With r2SCAN meta-GGA, we obtain for cubic tungsten (Pm-3n) (A15 structure, in shear on (011) along [100], other stresses relaxed) a d(W–W) (most elongated W–W bond, shear strain γ = 17.5%) of 2.985 Å, a d(W–W) (most elongated W–W bond, shear strain γ = 21%) of 3.018 Å, a d(W–W) (most elongated W–W bond, shear strain γ = 24.5%) of 3.049 Å, a d(W–W) (most elongated W–W bond, shear strain γ = 25.8%) of 3.060 Å, a d(W–W) (most elongated W–W bond, shear strain γ = 28%) of 3.078 Å and a d(W–W) (most elongated W–W bond, shear strain γ = 31.5%) of 3.109 Å.